DFT results

We ran TM on Hf₄ZrC₂N₃(100) surface in C2/m, no. 12 (9.3 Å film) and found that its electronic DOS in a window of about ±0.2 eV centered on the Fermi energy is 0.335 states/eV per atom.

We ran r²SCAN on the neutral Vac_Sc defect (site 1 of 2) in MgSc₂HfO₆ in R3, no. 146 (40-atom cell) and found that its average outward displacement of the defect's nearest neighbors is 0.212 Å and its maximum atomic displacement in the host lattice is 0.299 Å.

We ran r2SCAN+SOC on Sn₂Ge₃Se₄Te in Cm, no. 8 and found that its calculated E_gap is 0.31 eV.

We ran MACE-MPA-0 (machine-learned potential) on a neutral Cr vacancy (4-fold site) in RbCrCl3 in P-1 (30-atom cell, from the pure elements) (remark: not the ground state) and found that its formation energy is -0.55 eV.

When the neutral Vac_Si defect (site 5 of 5) in Ni₃₁Si₁₂ in P321, no. 150 (43-atom cell, Si-rich) is calculated with PBEsol, the formation energy is 2.87 eV.

We ran PBEsol on a (100) film of KCuO2 (about 9 Å thick, with Rb for the outermost K) and found that its electron affinity χ is 2.95 eV.

When SrGaP(001) surface in Pnma, no. 62 (8.7 Å film) is calculated with r²SCAN, the calculated E_gap is 0.00 eV.

We ran r2SCAN+SOC on Y₄HfN₅ in I4/m, no. 87 and found that its electronic DOS in a window of about ±0.2 eV centered on the Fermi energy is 0.136 states/eV per atom.

We ran PBEsol on a (112̄0)-oriented slab of LiYbPb (about 10 Å thick) and found that its lattice parameter a is 8.386 Å, its b is 10.62 Å, its mean NN distance is 2.898 Å and its z_max − z_min of the atomic positions is 7.913 Å.

We ran LAK on Y3In2N5 in Immm and found that its calculated E_gap is 1.57 eV.

When the W_Hf defect (site 1 of 4) in TiHf₄NbC₆ in P3m1, no. 156 (1 in 16) is calculated with HSE06, the electronic DOS in a window of about ±0.4 eV centered on the Fermi energy is 0.155 states/eV per atom.

We ran PBEsol on the neutral P_N defect (site 1 of 2) in Ga₇N₂P₂As₃ in P1, no. 1 (28-atom cell) and found that its calculated largest energy gap near the Fermi level is 0.449 eV and its calculated energy gap between occupied and unoccupied states is 0.449 eV.